Simulation summary

formula	space group	case	functional	remark	result	observed
Ta2NbMo3	P4/mmm	neutral Mo-on-Ta antisite, 24-atom cell, from the pure elements	PET-OMAD-S (machine-learned potential)	-	ΔE$_{f}$ 0.19 eV	-
Bi$_{2}$Mg	C2/m, monoclinic	-	DFT (r2SCAN)	-	density of states within about 0.4 eV of the Fermi energy 0.415 states/eV per atom	-
Sn$_{2}$Al$_{3}$RhY$_{3}$	P$\bar{6}$2m, hexagonal	-	DFT (PBEsol)	-	formation energy -0.81 eV per atom	-
Rh$_{2}$FeTi$_{3}$(110) surface	P4/mmm, tetragonal	film 6.2 angstroms in thickness	hybrid DFT (HSE06)	doubtful: it includes the strain energy of another functional's geometry	surface energy 2.40 J/m2	-
PdLa$_{2}$O$_{2}$	I4/mmm, tetragonal	point defect $\mathrm{Gd_{La}}$, substitution level 1/10	HISS	doubtful	total spin magnetic moment of the cell 7.5 Bohr magnetons; maximum atom-resolved spin moment 6.944 Bohr magnetons	-
SnMg$_{4}$Sb	P4/mmm, tetragonal	-	DFT (r2SCAN)	-	V/N 26.2 Å3/atom	-
Al$_{3}$YO$_{6}$	-	(100) slab, thickness t ≈ 10 Å (ordered-cell indices), In substitution at the outermost Al sites	hybrid DFT (HSE06)	doubtful: the cells may differ in a second way, such as a distortion that only some of them made, so their differences needn't come from the stated change	electron affinity 2.61 eV	-
Ga$_{2}$In$_{2}$P$_{3}$As	P1, triclinic	point defect $\mathrm{Cd_{Ga}}$ (site 3 of 4), substitution level 1/8	hybrid DFT (HSE06)	-	computed width of the largest electronic gap close to E$_{F}$ 1.199 eV; computed energy gap between occupied and unoccupied states 0.000 eV	-
LiO2	Pa-3	(001) surface, 7.2 Å film	MACE-MPA-0 (machine-learned potential)	-	surface energy 0.25 J/m2	-
strontium pyroniobate	C2/m, monoclinic	neutral point defect $\mathrm{v_{O}}$ (2-fold site), 33-site supercell	hybrid DFT (HSE06)	-	computed width of the largest electronic gap close to E$_{F}$ 3.559 eV; computed energy gap between occupied and unoccupied states 3.559 eV	undoped Sr2Nb2O7 (layered perovskite, Cmc21): band gap = 4.0 eV
MoTa$_{7}$	R$\bar{3}$m, rhombohedral	neutral point defect $\mathrm{v_{Ta}}$ (next to 14 Ta), supercell of 32 atoms, under molybdenum-rich conditions	DFT (PBEsol)	-	ΔE$_{f}$ 3.46 eV	-
Pd$_{4}$Zr$_{3}$	R$\bar{3}$, rhombohedral	-	AM05	-	density of states within about 0.4 eV of the Fermi energy 0.815 states/eV per atom	-
In$_{4}$P$_{3}$Sb	P1, triclinic	point defect $\mathrm{Pb_{In}}$ (site 1 of 8), substitution level 1/16	DFT (r2SCAN)	doubtful: the moment doesn't fit the electron count, so bands are partly filled on this k-mesh	total spin magnetic moment of the cell 0.667 Bohr magnetons; maximum atom-resolved spin moment 0.114 Bohr magnetons	-
Sc3PtGa2Al3	P-62m	Zr substituting for Sc, 1 in 9	DFT (r2SCAN)	-	energy of substitution 0.23 eV	-
Al$_{5}$NiSc$_{3}$(10$\bar{1}$0) surface	P$\bar{6}$2m, hexagonal	film 11.6 angstroms in thickness	DFT (LDA)	-	density of states within about 0.2 eV of the Fermi energy 0.690 states/eV per atom	-
A15 IrCr$_{3}$	-	point defect $\mathrm{Pt_{Ir}}$, substitution level 1/8	BEEF-vdW	-	energy of substitution 0.31 eV	-
AlB$_{2}$PAs$_{2}$	Imm2, orthorhombic	point defect $\mathrm{Si_{As}}$, substitution level 1/18	AM05	doubtful: it includes the strain energy of another functional's geometry	energy of substitution 0.95 eV	-
IrTi$_{2}$Ge$_{2}$(100) surface	P4/mnc, tetragonal	film 9.6 angstroms in thickness	r2SCAN+SOC	-	computed electronic band gap 0.00 eV	-
ferric chloride	P1, triclinic	point defect $\mathrm{Mn_{Fe}}$ (site 1 of 2), substitution level 1/8	vdW-DF-C09	doubtful: it includes the strain energy of another functional's geometry	energy of substitution -0.51 eV	-
Nb$_{2}$ZrC$_{2}$	-	(100) slab, thickness t ≈ 10 Å (ordered-cell indices), Si substitution at the outermost C sites	DFT (r2SCAN)	-	density of states within about 0.2 eV of the Fermi energy 0.574 states/eV per atom	-
Ag$_{5}$Se	P$\bar{6}$2m, hexagonal	-	DFT (PBEsol)	-	V/N 17.3 Å3/atom	-
CuLaBaO$_{4}$	I4mm, tetragonal	neutral point defect $\mathrm{v_{O}}$ (next to 1 Cu and 1 La), relative to the pure elements, supercell of 35 atoms	SevenNet-0 (machine-learned potential)	-	ΔE$_{f}$ 1.95 eV	-
Mo$_{4}$W$_{3}$Nb$_{2}$	P$\bar{3}$m1, trigonal	-	HSEsol	-	density of states within about 0.2 eV of the Fermi energy 0.319 states/eV per atom	-
VZr$_{2}$NaF$_{11}$	C2/m, monoclinic	point defect $\mathrm{S_{F}}$ (site 4 of 5), substitution level 1/22	rMS-RPBEl	-	total spin magnetic moment of the cell 5 Bohr magnetons; maximum atom-resolved spin moment 2.319 Bohr magnetons	-
Mo$_{2}$WSe$_{4}$Te$_{2}$	-	2D form	DFT (PBEsol)	doubtful	electron affinity 3.95 eV	-
MoWTa$_{14}$	P4/mmm, tetragonal	neutral point defect $\mathrm{v_{Ta}}$ (site 2 of 5), relative to the pure elements, supercell of 32 atoms	DFT (r2SCAN)	-	ΔE$_{f}$ 3.16 eV	-
CrSrF$_{6}$	R$\bar{3}$m, rhombohedral	-	DFT (r2SCAN)	doubtful: the run may have ended in a false, metastable or unconverged electronic or spin state	density of states within about 0.2 eV of the Fermi energy 0.587 states/eV per atom; spin polarisation in the vicinity of the Fermi level 100 %	-
Pt1 Se3 Te1 V1	Pm	2D form, 1 layer	DFT (LDA)	doubtful	workfunction 5.05 eV	-
calcium copper oxychloride(100) surface	I4/mmm, tetragonal	film 5.7 angstroms in thickness	HSEsol	-	density of states within about 0.2 eV of the Fermi energy 0.066 states/eV per atom	-
CoNbTe$_{2}$	P3m1, trigonal	-	PET-OMat-S+D3(BJ) (machine-learned potential)	without LO-TO splitting	highest Γ-point phonon frequency 289 cm⁻¹	-
Rh$_{2}$CaGe$_{2}$	P4/nmm, tetragonal	neutral point defect $\mathrm{v_{Rh}}$ (5-fold site), 30-site supercell	AM05	-	density of states within about 0.4 eV of the Fermi energy 0.450 states/eV per atom	-
Ti2PtGe2	P4/mbm	-	PET-MAD-S 1.6 (machine-learned potential)	-	second-order elastic constant C$_{44}$ 81.08 GPa; highest zone-center phonon frequency of the computed cell 302.8 cm⁻¹; Hill-averaged Poisson ratio 0.294; polycrystalline longitudinal elastic wave velocity v$_{l}$ 5.027 km s⁻¹; shear sound speed (polycrystalline) 2.716 km s⁻¹; θ$_{D}$^el 359.2 K	-